DFT results

Calculations on Al–ligand bond cleavage in adsorbed Al(CH₃CH(CH₂)CH₃)3Cl yielding surface-bound Al(CH₃CH(CH₂)CH₃)2Cl and CH₃CH(CH₂)CH₃ fragments on Al-terminated RuAl(100) with RPBE//rev-vdW-DF2 (remark: only an estimate, as no saddle converged) yield an Ea from the adsorbed reactant of 0.59 eV.

With r²SCAN+rVV10//rev-vdW-DF2, we obtain for PH* + * → H* + P* on Al/Rh-terminated RhAl(110), with * a surface site (remark: the same calculation in rev-vdW-DF2 missed its lab check) an Ea from the adsorbed reactant of 0.27 eV.

With rev-vdW-DF2, we obtain for the loss of one F atom from adsorbed Mo(PF)F₂ to the Mo(110) surface, leaving Mo(PF)F* and F* (remark: this method missed its lab check) an Ea from the adsorbed reactant of 0.18 eV.

With optB88-vdW//rev-vdW-DF2, we obtain for chlorine abstraction by the Si-terminated CoSi₂(111) surface (SiCl₃N(C(CH₃)(NCH(CH₃)₂))(CH(CH₃)₂)* → SiCl₂N(C(CH₃)(NCH(CH₃)₂))(CH(CH₃)₂)* + Cl*) (remark: the same calculation in rev-vdW-DF2 missed its lab check; a lower, chelated state may have been missed) an Ea from the adsorbed reactant of 1.20 eV.